Calculated properties

When a neutral Pd vacancy in PtPdNi2 (space group P4/mmm) (32-atom cell, from the pure elements) is calculated with DFT-PBEsol, the E_f is 1.7 eV. We ran DFT-PBEsol on a neutral vacancy on the Cd sublattice (next to 4 Te) in Cd3ZnS2Te2 (space group Pmm2, #25) (32-atom supercell, referenced to the pure elements) and found that its E_f is 2.0 eV. We ran PET-OMAD-S (machine-learned potential) on a neutral vacancy on the Pd sublattice (next to 3 In and 9 Pd) in Pd5In (space group R32, #155) (Pd-rich environment, 24 atoms per supercell) and found that its E_f is 1.1 eV. When a neutral Mg-on-Hf antisite defect in Mg3Hf2TiN6 (space group C2/m, #12) (36-atom supercell, referenced to the pure elements) is calculated with DFT-HSE06 (remark: doubtful: it includes the strain energy of another functional's geometry), the E_f is 6.1 eV.